Q: What does r²SCAN+rVV10 give for the reaction Hf(NMe2)4 → Hf(NMe2)3* + NMe2* (Hf(NMe2)4 = tetrakis(dimethylamido)hafnium) at a full inhibitor layer of aniline (bound by aniline → C6H6N* + H*; 1.7 per nm²), less one molecule per cell, on bare amorphous HfO2 (1.19 nm² cell) (remark: not checked against measurements; one patch of a glass that a learned potential made; other bonds change too; the reference layer relaxed to a lower form)?
A: The reaction energy (from the separated reactants to the adsorbed products) is -4.06 eV.

Q: What does r²SCAN+rVV10 give for the reaction Mo(MeCp)(CO)2(NO) → O* + C8H7MoNO2* (Mo(MeCp)(CO)2(NO) = dicarbonyl(methylcyclopentadienyl)(nitrosyl)molybdenum) at a full inhibitor layer of butanethiol (bound by BuSH → C4H9S* + ½ H2; 6.1 per nm²), less one molecule per cell, on clean (110) surface of tungsten (1.48 nm² cell) (remark: not checked against measurements; a spectator ligand has slipped on or left its metal; the inhibitors move aside, over an unknown barrier; the reference layer relaxed to a lower form)?
A: The reaction energy (from the separated reactants to the adsorbed products) is -2.70 eV.

Q: What does rev-vdW-DF2//r²SCAN+rVV10 give for the reaction O-H* + MoO2Cl2 → O-MoO2Cl* + HCl at a full inhibitor layer of butylphosphonic acid (bound by BuPO3H2 → PC4H10O3* + H*; 2.8 per nm²) on wurtzite CoO(0001) with 5.7 bridging OH per nm² (a model of native cobalt oxide) (1.40 nm² cell) (remark: not checked against measurements; other bonds change too; this method nearly closes the oxide's gap)?
A: The reaction energy (from the separated reactants to the adsorbed products) is -0.71 eV and the reaction energy (from the separated reactants to the separated products) is -0.27 eV.

Task: estimate the rev-vdW-DF2//r²SCAN+rVV10 result for the reaction O-H* + MoO2Cl2 → O-MoO2Cl* + HCl at a full inhibitor layer of pyridine (bound by pyridine → C5H4N* + H*; 2.0 per nm²), less one molecule per cell, on amorphous MoO3 surface bearing 4.1 OH groups per square nanometer, a model of the native oxide on Mo metal (1.46 nm² cell) (remark: not checked against measurements; one patch of a glass that a learned potential made).
Answer: reaction energy (from the separated reactants to the separated products) -0.57 eV

Task: estimate the optB88-vdW//r²SCAN+rVV10 result for the reaction O-[C3H9Si]* + Mo(MeCp)(CO)2(NO) → O-Mo(CO)2(NO)* + [C3H9Si]MeCp (Mo(MeCp)(CO)2(NO) = dicarbonyl(methylcyclopentadienyl)(nitrosyl)molybdenum) at a full inhibitor layer of (dimethylamino)trimethylsilane (bound by SiMe3(NMe2) + H* → SiC3H9* + C2H7N; 2.8 per nm²), less one molecule per cell, on OH-terminated amorphous SiO2 (4.1 OH nm⁻²) (1.45 nm² cell) (remark: not checked against measurements; one patch of a glass that a learned potential made; the slab has a lower form).
Answer: reaction energy (from the separated reactants to the adsorbed products) 2.18 eV and reaction energy (from the separated reactants to the separated products) 2.55 eV

Q: What does HSE06-D3(BJ)//r²SCAN+rVV10 give for the reaction Ge2H6 → GeH2(GeH3)* + H* (opening one of the surface's Si-Si bonds) on (110) face of silicon in which every outermost atom carries one hydrogen atom (1.25 nm² cell) (remark: not checked against measurements; other bonds change too)?
A: The reaction energy (from the separated reactants to the adsorbed products) is 0.42 eV.

Q: What does optB88-vdW//r²SCAN+rVV10 give for the reaction Hf(NEtMe)4 → C12H31HfN4* + H* (by C-H scission, with the H going to the surface's N; Hf(NEtMe)4 = tetrakis(ethylmethylamido)hafnium) on bare cubic TaN(100), distorted (1.54 nm² cell) (remark: not checked against measurements; a structure isn't fully relaxed; its electronic state is in doubt; the ideal slab's distortion is peculiar to this cell)?
A: The reaction energy (from the separated reactants to the adsorbed products, with the surface annealed) is -3.90 eV.

Q: What does rev-vdW-DF2//r²SCAN+rVV10 give for the reaction HfCp(NMe2)3 → C11H22HfN3* + H* (by C-H scission; HfCp(NMe2)3 = (cyclopentadienyl)tris(dimethylamido)hafnium) at a full inhibitor layer of isopropanol (bound by iPrOH → C3H7O* + ½ H2; 3.4 per nm²) on clean (111) surface of copper (1.48 nm² cell) (remark: not checked against measurements; a product has no bond to the surface, and might desorb; the inhibitors move aside, over an unknown barrier)?
A: The reaction energy (from the separated reactants to the adsorbed products) is 0.55 eV.

Task: estimate the ωB97M-V//r²SCAN+rVV10 result for the reaction RuCp2 → Ru(C5H5)* + C5H5* (RuCp2 = bis(cyclopentadienyl)ruthenium) on bare amorphous Al2O3 surface (1.11 nm² cell) (remark: not checked against measurements; one patch of a glass that a learned potential made).
Answer: reaction energy (from the separated reactants to the adsorbed products) 0.25 eV

Task: estimate the optB88-vdW//r²SCAN+rVV10 result for the reaction [C6H6N]* + GaMe3 → Me* + [C6H6N]GaMe2 (GaMe3 = trimethylgallium) at a full inhibitor layer of aniline (bound by aniline → C6H6N* + ½ H2; 4.5 per nm²) on bare TiN(100) slab (1.78 nm² cell) (remark: not checked against measurements).
Answer: reaction energy (from the separated reactants to the adsorbed products) 1.45 eV and reaction energy (from the separated reactants to the separated products) 1.52 eV

Task: estimate the RPBE//r²SCAN+rVV10 result for the reaction Mo(NtBu)2(NMe2)2 → C12H29MoN4* + H* (by C-H scission; Mo(NtBu)2(NMe2)2 = bis(tert-butylimido)bis(dimethylamido)molybdenum) on clean (0001) surface of cobalt (1.47 nm² cell) (remark: not checked against measurements).
Answer: reaction energy (from the separated reactants to the adsorbed products) 1.36 eV

Task: estimate the r²SCAN+rVV10 result for the reaction C9H13O3Si* + H2 → SiPh(OMe)3 + H* at a full inhibitor layer of trimethoxy(phenyl)silane (bound by SiPh(OMe)3 → SiC9H13O3* + ½ H2; 1.3 per nm²) on clean (110) surface of molybdenum (1.54 nm² cell) (remark: this method missed its lab check on layers' densities and losses).
Answer: reaction energy (from the separated reactants to the adsorbed products) -0.96 eV, reaction energy (from the separated reactants to the separated products) 3.21 eV and desorption energy of the gaseous product 4.17 eV

Task: estimate the RPBE//r²SCAN+rVV10 result for the reaction imidazole → C3H3N2* + H* (by C-H scission) on clean (0001) surface of ruthenium (1.01 nm² cell) (remark: not checked against measurements).
Answer: reaction energy (from the separated reactants to the adsorbed products) -0.68 eV

Q: What does optB88-vdW//r²SCAN+rVV10 give for the reaction MoH(C5H5)2* + H2 → MoH2(C5H5)* + CpH on β-Si3N4(0001) with 6.0 OH and 6.0 NH per nm², carrying the product of O-H* + MoCp2H2 → O-MoH(C5H5)2* + H2 (1.50 nm² cell) (remark: not checked against measurements; the gaseous product is hardly bound there; the slab has a lower form)?
A: The reaction energy (from the separated reactants to the adsorbed products) is 1.93 eV.

Q: What does r²SCAN+rVV10 give for the reaction Ru(EtCp)2 → C14H17Ru* + H* (by C-H scission; Ru(EtCp)2 = bis(ethylcyclopentadienyl)ruthenium) at a full inhibitor layer of acetic acid (bound by AcOH + OH* → C2H3O2* + H2O; 3.8 per nm²), less one molecule per cell, on disordered RuO2 layer on Ru(0001), with 3.8 OH per nm² (a model of ruthenium's native oxide) (1.57 nm² cell) (remark: not checked against measurements; one patch of a glass that a learned potential made; the reference layer relaxed to a lower form)?
A: The reaction energy (from the separated reactants to the adsorbed products) is -0.31 eV.

Q: What does r²SCAN+rVV10 give for the reaction [C4H9S]* + MoO2Cl2 → Cl* + [C4H9S]MoO2Cl at a full inhibitor layer of butanethiol (bound by BuSH → C4H9S* + ½ H2; 7.0 per nm²), less one molecule per cell, on clean (111) surface of rhodium (0.99 nm² cell) (remark: not checked against measurements; r2SCAN+rVV10's magnetism here may be an artefact; the reference layer relaxed to a lower form)?
A: The reaction energy (from the separated reactants to the adsorbed products) is 0.79 eV.

Q: What does optB88-vdW//r²SCAN+rVV10 give for the reaction [C2H5O]* + MoCl5 → Cl* + [C2H5O]MoCl4 at a full inhibitor layer of ethanol (bound by EtOH → C2H5O* + H*; 5.1 per nm²) on bare TiSi2(001) in the C54 phase (1.57 nm² cell) (remark: not checked against measurements; the slab has a lower form)?
A: The reaction energy (from the separated reactants to the adsorbed products) is -1.56 eV.

Q: What does optB88-vdW//r²SCAN+rVV10 give for the reaction [C4H9S]* + HfCl4 → Cl* + [C4H9S]HfCl3 at a full inhibitor layer of butanethiol (bound by BuSH → C4H9S* + ½ H2; 6.5 per nm²) on bare NiAl(110) (0.92 nm² cell) (remark: not checked against measurements)?
A: The reaction energy (from the separated reactants to the adsorbed products) is -0.27 eV.

Q: What does ωB97M-V//r²SCAN+rVV10 give for the reaction Ge-H* + HfCl4 → Ge-HfCl3* + HCl on Ge(100) (2×1) reconstructed surface with every dimer atom capped by one H (1.28 nm² cell) (remark: not checked against measurements)?
A: The reaction energy (from the separated reactants to the adsorbed products) is 0.71 eV, the reaction energy (from the separated reactants to the separated products) is 1.12 eV and the desorption energy of the gaseous product is 0.41 eV.

Task: estimate the r²SCAN+rVV10 result for the reaction Mo(PhEt)(PhEt·H)* + H2 → MoH(PhEt)* + PhEt·H2 on a-TiO2/O-Mo(PhEt)(PhEt·H)* with 4.1 OH nm⁻², formed via O-H* + Mo(PhEt)2 → O-Mo(PhEt)(PhEt·H)* (1.46 nm² cell) (remark: not checked against measurements; one patch of a glass that a learned potential made; other bonds change too; the precursor's own reaction is doubtful).
Answer: reaction energy (from the separated reactants to the adsorbed products) 0.52 eV, reaction energy (from the separated reactants to the separated products) 1.37 eV and desorption energy of the gaseous product 0.85 eV

Q: What does rev-vdW-DF2//r²SCAN+rVV10 give for the reaction [C4H9O3P]H* + MoO2Cl2 → [C4H9O3P]MoO2Cl* + HCl at a full inhibitor layer of butylphosphonic acid (bound by BuPO3H2 → PC4H10O3* + ½ H2; 4.8 per nm²) on clean (111) surface of platinum (1.67 nm² cell) (remark: not checked against measurements; a chelated product may be lower)?
A: The reaction energy (from the separated reactants to the adsorbed products) is 0.28 eV and the reaction energy (from the separated reactants to the separated products) is 0.55 eV.

Q: What does r²SCAN+rVV10 give for the reaction Ru(EtCp)2 → C14H17Ru* + H* (by C-H scission; Ru(EtCp)2 = bis(ethylcyclopentadienyl)ruthenium) at a full inhibitor layer of (dimethylamino)trimethylsilane (bound by SiMe3(NMe2) → SiC4H12N* + CH3*; 1.1 per nm²) on bare WC(0001), ending in W (0.88 nm² cell) (remark: not checked against measurements)?
A: The reaction energy (from the separated reactants to the adsorbed products) is -1.22 eV.

Q: What does r²SCAN+rVV10 give for the reaction Mo(CO)2(NO)* + H2 → Mo(CO)(NO)(H2)* + CO on Cu2O(100) with 5.6 bridging OH per nm² (a model of copper's native oxide), carrying the product of O-H* + Mo(MeCp)(CO)2(NO) → O-Mo(CO)2(NO)* + MeCpH (1.43 nm² cell) (remark: not checked against measurements; the reference surface relaxed to a lower form; the surface rearranged as it relaxed)?
A: The reaction energy (from the separated reactants to the adsorbed products) is 1.05 eV, the reaction energy (from the separated reactants to the separated products) is 1.31 eV and the desorption energy of the gaseous product is 0.26 eV.